Calculated properties

Crystal, Symmetry, Method, Remark, Energy relative to the Pca21 structure [meV/atom]
HfO2 (hafnium oxide), "P42/nmc, No. 137", r²SCAN, doubtful: it includes the strain energy of another functional's geometry, 26.68